With DFT-LDA, we obtain for Hf3N8Si3 in Pm, monoclinic an effective mass of electrons of 0.65 m0.